r2SCAN+rVV10 run on amorphous SiO2 with 4.1 OH/nm², reaction O-H* + HfCp(NMe2)3 → O-Hf(C5H5)(NMe2)2* + HNMe2 (HfCp(NMe2)3 = (cyclopentadienyl)tris(dimethylamido)hafnium) at a full inhibitor layer of methanesulfonic acid (bound by MeSO3H + OH* → CH3SO3* + H2O; 3.4 per nm²), less one molecule per cell,, 1.45 nm² cell (remark: not checked against measurements; an unconfirmed saddle; one patch of a glass that a learned potential made; the slab has a lower form) finished: transition-state energy (relative to the separated reactants) = -0.35 eV, activation barrier (from the adsorbed state) = 0.41 eV, shift of the transition-state energy by the inhibitor (inhibited less uninhibited surface, each at its best site) = 1.24 eV